ReWSe₄, 2D sheet by GGA-PBEsol → energy of formation -0.36 eV per atom